DFT results

crystal  system  functional  remark  transition-state energy relative to that on the clean surface, both referenced to the gas phase [eV]
reaction SiH3N(CH3)2* → N(CH3)2* + SiH3* on Co/Si-terminated CoSi(100) precovered with 1.9 (EtCp) per nm²  simulation cell of 1.56 nm² in the surface plane  r2SCAN+rVV10//rev-vdW-DF2  the same calculation in rev-vdW-DF2 missed its lab check on clean surfaces' barriers; the energy of spin polarization is rev-vdW-DF2's; only an estimate, as no saddle converged; the slab's lower magnetic state isn't used; the clean surface's cell may differ in width  0.54
reaction Rh(EtCp)(cod)* + O* → Rh(cyclo[CH2CH2CHCHCH2CHCHCH])(EtCp)* + OH* on Rh(211) precovered with 7.9 O per nm²  1.78 nm² cell, cod: 1,5-cyclooctadiene  RPBE//rev-vdW-DF2  the layer rearranges into a higher form than its reference, and a lower one may exist; it binds differently on the clean surface; the clean surface's cell may differ in width  2.68
reaction NiCp(NO)* → Ni(cyclo[CCHCHCHCH])(NO)* + H* on Si-terminated NiSi2(111) precovered with 2.6 N(CH3)2 per nm²  simulation cell of 1.15 nm² in the surface plane  r2SCAN+rVV10//rev-vdW-DF2  the same calculation in rev-vdW-DF2 missed its lab check on clean surfaces' barriers; the barrier may be too low, as DFT didn't follow the whole path; it binds differently on the clean surface  0.39
the reaction Ru(dmbd)(CO)3* → Ru(CO)3* + dmbd* on Al-terminated RuAl(100) precovered with 14.9 Al per nm²  1.61 nm² cell, dmbd: 2,3-dimethylbutadiene  r2SCAN+rVV10//rev-vdW-DF2  the same calculation in rev-vdW-DF2 missed its lab check on clean surfaces' barriers; the barrier may be far too high, as the path may not begin at the reactant's lowest pose; the layer is metastable; only an estimate, as no saddle converged; the clean surface's value is doubtful; further bonds break past the saddle; it binds differently on the clean surface  -0.06
reaction Ru(C6H6)(chd)* → Ru(cyclo[CH2CHCHCHCHCH])(C6H6)* + H* on Ru(10-15) precovered with 5.9 CO per nm²  1.69 nm² cell, chd: 1,3-cyclohexadiene  r2SCAN+rVV10//rev-vdW-DF2  the same calculation in rev-vdW-DF2 missed its lab check on clean surfaces' barriers; the clean surface's value is doubtful  0.22
reaction Si3H8* → SiH3SiH2* + SiH3* on Si-terminated CoSi2(111) precovered with 0.7 iPr-dad per nm²  1.49 nm² cell, iPr-dad: 1,4-diisopropyl-1,4-diazabutadiene  rev-vdW-DF2  this method missed its lab check on clean surfaces' barriers; the clean surface's cell may differ in width  -0.10
SiH<sub>3</sub>N(CH<sub>3</sub>)<sub>2</sub>(ads) → N(CH<sub>3</sub>)<sub>2</sub>(ads) + SiH<sub>3</sub>(ads) on TaSi<sub>2</sub>(10-12) (Si termination, F precoverage 15.7 nm⁻²)  simulation cell of 1.53 nm² in the surface plane  rev-vdW-DF2  this method missed its lab check on clean surfaces' barriers; the layer has a lower arrangement that the search missed; the barrier may be too high, as the path starts above the reactants' lowest state; the surface itself rearranges; counts from the reactant's rearranged layer; the top may be too high, as its layer is in a higher form than the reactant's; the search may have missed a lower arrangement of the layer; may include a further rebuilding of the surface; only an estimate, as no saddle converged; it binds differently on the clean surface  2.60
the reaction CH3OH* + I* → CH3O* + HI* on Mo(321) precovered with 5.4 I per nm²  1.11 nm² cell  optB88-vdW//rev-vdW-DF2  the same calculation in rev-vdW-DF2 missed its lab check on clean surfaces' barriers; it binds differently on the clean surface  1.50
reaction cyclo[CCHCHCHCH]* → cyclo[CCCHCHCH]* + H* on Si-terminated PtSi(011) (axes b < a < c) precovered with 12.7 Pt per nm²  simulation cell of 1.58 nm² in the surface plane  rev-vdW-DF2  this method missed its lab check on clean surfaces' barriers; the layer has a lower arrangement that the search missed; the surface itself rearranges; counts from the reactant's rearranged layer; the top may be too high, as its layer is in a higher form than the reactant's; the layer is metastable  -0.15
reaction NiCp(NO)* → Ni(Cp)* + NO* on Al/Ni-terminated NiAl(110) precovered with 3.0 (Cp) per nm²  simulation cell of 1.64 nm² in the surface plane  optB88-vdW//rev-vdW-DF2  the same calculation in rev-vdW-DF2 missed its lab check on clean surfaces' barriers; the clean surface's cell may differ in width  0.56
reaction SiH<sub>3</sub>CH<sub>3</sub>* → SiH<sub>2</sub>CH<sub>3</sub>* + H* on Ni-terminated δ-Ni<sub>2</sub>Si(100) (axes b < a < c) precovered with 13.4 Si per nm²  simulation cell of 1.05 nm² in the surface plane  r2SCAN+rVV10//rev-vdW-DF2  the same calculation in rev-vdW-DF2 missed its lab check on clean surfaces' barriers; the surface itself rearranges; it binds differently on the clean surface  1.87
splitting of surface-bound SiH<sub>3</sub>Cl into adsorbed SiH<sub>3</sub> and one chlorine adatom on the silicon-terminated (110) face of Mo<sub>3</sub>Si precovered with 7.4 bromine atoms per square nanometer  simulation cell of 1.35 nm² in the surface plane  RPBE//rev-vdW-DF2  the layer rearranges into a higher form than its reference, and a lower one may exist; it binds differently on the clean surface  3.00
decomposition of surface-bound IrF<sub>6</sub> to surface-bound IrF<sub>5</sub> and F on Ir(211) with 7.3 coadsorbed NH per nm²  simulation cell of 1.09 nm² in the surface plane  optB88-vdW//rev-vdW-DF2  the same calculation in rev-vdW-DF2 missed its lab check on clean surfaces' barriers; the layer rearranges into a higher form than its reference, and a lower one may exist; the clean surface's value is doubtful  0.52
decomposition of ScI<sub>3</sub>* to ScI<sub>2</sub>* + I* over Al/Sc-terminated Al<sub>3</sub>Sc(111) in the presence of coadsorbed CH<sub>3</sub>CH(CH<sub>2</sub>)CH<sub>3</sub> (3.4 nm⁻²)  simulation cell of 1.16 nm² in the surface plane  rev-vdW-DF2  this method missed its lab check on clean surfaces' barriers; the barrier may be too high, as the path starts above the reactants' lowest state; the saddle has no imaginary mode on a rigid slab; the layer rearranges into a higher form than its reference, and a lower one may exist  2.13
splitting of surface-bound Al(CH<sub>3</sub>)<sub>2</sub>Cl into surface-bound Al(CH<sub>3</sub>)<sub>2</sub> and Cl on the Al/Ir-terminated (110) face of IrAl already carrying 15.6 adsorbed iridium atoms per square nanometer  simulation cell of 1.02 nm² in the surface plane  r2SCAN+rVV10//rev-vdW-DF2  the same calculation in rev-vdW-DF2 missed its lab check on clean surfaces' barriers; the barrier may be far too high, as the path may not begin at the reactant's lowest pose; the clean surface's value is doubtful  -0.57
WF<sub>6</sub>* → WF<sub>5</sub>* + F* on the Si-terminated tetragonal WSi<sub>2</sub>(112) surface with 4.8 CH<sub>3</sub>/nm² preadsorbed  simulation cell of 1.24 nm² in the surface plane  optB88-vdW//rev-vdW-DF2  the same calculation in rev-vdW-DF2 missed its lab check on clean surfaces' barriers; the layer rearranges into a higher form than its reference, and a lower one may exist; DFT didn't follow the whole path; it binds differently on the clean surface; the clean surface's value is doubtful  1.96
reaction AlH3(N(CH3)3)* → AlH2(N(CH3)3)* + H* on Al-terminated Al3Ti(110) precovered with 6.4 I per nm²  simulation cell of 1.4 nm² in the surface plane  r2SCAN+rVV10//rev-vdW-DF2  the same calculation in rev-vdW-DF2 missed its lab check on clean surfaces' barriers; the layer has a lower arrangement that the search missed; it binds differently on the clean surface  0.48
reaction SiH2I2* → SiHI2* + H* on Si-terminated IrSi(011) (axes b < a < c) precovered with 4.4 PF3 per nm²  simulation cell of 1.57 nm² in the surface plane  rev-vdW-DF2  this method missed its lab check on clean surfaces' barriers; the barrier may be too low, as DFT didn't follow the whole path; it binds differently on the clean surface  1.77
the reaction Al(CH3)2Cl* → Al(CH3)Cl* + CH3* on Al-terminated γ-TiAl(110) precovered with 6.6 I per nm²  1.37 nm² cell  rev-vdW-DF2  this method missed its lab check on clean surfaces' barriers; the saddle has no imaginary mode on a rigid slab; the surface itself rearranges; the layer rearranges into a higher form than its reference, and a lower one may exist; may include a further rebuilding of the surface; it binds differently on the clean surface  2.33
SiCl<sub>4</sub>* dissociation to SiCl<sub>3</sub>* + Cl* on the Ru/Si termination of CsCl-type RuSi(110), Si-precovered at 14.4 nm⁻²  simulation cell of 0.97 nm² in the surface plane  rev-vdW-DF2  this method missed its lab check on clean surfaces' barriers; DFT didn't follow the whole path; the clean surface's value is doubtful; it binds differently on the clean surface  0.19
RhCl3(ad) → RhCl2(ad) + Cl(ad) on Al/Rh-terminated RhAl(110) precovered with 15.8 × 10¹⁴ Rh atoms/cm²  surface cell area 1.01 nm²  r2SCAN+rVV10//rev-vdW-DF2  the same calculation in rev-vdW-DF2 missed its lab check on clean surfaces' barriers; the surface itself rearranges; the clean surface's value is doubtful  -0.72